DFT results

Compound  Space group  Case  Functional  Theoretical bandgap energy [eV]  experimental value
Mg$_2$Hg$_2$ZnTe$_5$  R3m, #160  R3m configuration, 0% heteroatomic pairs  HSE06  0.93  -
KTlZn2P2  P-3m1  -  HSE06  1.16  -
Ir$_2$CoPdSi$_2$  P3m1, #156  -  HISS  0.00  -
ZrCuAl  Imma, #74  -  LDA  0.00  -
Nb$_3$Ge$_2$  P4/mbm, #127  -  r2SCAN  0.00  -
SrPbSnO4  Cmcm  -  HSE06  3.92  -
ScIn$_3$S$_6$  R$\bar{3}$, #148  ε$_{biax}$ = +1% in the (10$\bar{1}$0) plane  HSE06  2.02  -
Cu$_5$AgNi$_2$  I4/mmm, #139  -  AM05+SOC  0.00  -
ordered MgS$_{0.5}$Se$_{0.5}$  I4$_1$/amd, #141  -  HSE06  3.19  -
Ta$_2$O$_5$ (tantalum(V) oxide)  Pbam, #55  uniaxial strain ∥ [100]: +1%  r2SCAN  3.45  unstrained Ta2O5 (phase not stated): band gap 4.2 eV (300 K)
Fr3YLu2S6  C2/m  -  DD-r2SCANH  3.71  -
La$_6$HfSc$_2$  C2/m, #12  C2/m configuration, 33% heteroatomic pairs  PBEsol  0.00  -
Ta$_2$Re$_2$STe$_7$  P3m1, #156  -  HSE06  0.00  -
ordered PtS$_{1.25}$Te$_{0.75}$  Pm, #6  shear strain of +1.5% between the [100] and [010] directions  MS0  0.00  -
B$_2$Al$_2$NP$_3$  P3m1, #156  uniaxial strain ∥ [11$\bar{2}$0]: +1%  LDA  0.00  -
C$_6$N$_6$O$_3$  P2$_1$, #4  at 6 gigapascals  r2SCAN+D3(BJ)  2.60  -
MoPd$_7$  I4/mmm, #139  ε$_{biax}$ = -1.5% in the (100) plane  OFR2  0.00  -
CCl3F3Ge  C2/m  on the lattice of CCl3F3Si  rVV10  4.09  -
Sc$_3$Ti$_2$N$_4$  R$\bar{3}$m, #166  -  HSE06  0.00  -
Li4CdN2  C2/m  +2.4% biaxial strain in the (0001) plane  HSE06  1.57  -
Mn$_2$Ta$_5$  I4/mmm, #139  -  MGGAC  0.00  -
BeMg$_3$SeTe$_3$  Amm2, #38  -  HSE12s  2.93  -
BeAu$_2$GeSe$_4$  Ama2, #40  -  HSE06  0.00  -
InHCl$_2$  P2$_1$/m, #11  -  DD-RSH-CAM  4.03  -
Pd$_5$Al  P4/mmm, #123  -  PBEsol  0.00  -
Ta2TiMoSi4  Pmm2  -0.5% uniaxial strain along [010]  HISS  0.00  -
MgCd$_3$Zn$_2$Se$_6$  Cm, #8  ε$_{biax}$ = -1.5% in the (001) plane  r2SCAN  1.46  -
CH$_4$ (methane)  I$\bar{4}$3m, #217  at 1.5 gigapascals  r2SCANh  9.57  -
KMgSbBr$_2$Cl$_4$  C2, #5  -  HSE06  4.05  -
Y$_6$NiGe$_2$  P$\bar{6}$2m, #189  ε$_{biax}$ = -1% in the (10$\bar{1}$0) plane  HISS  0.00  -
LaAuO$_2$  Pnnm, #58  -  HSE06  3.38  -
As$_4$SO$_7$  P$\bar{1}$, #2  -  HSE06+D3(BJ)  4.15  -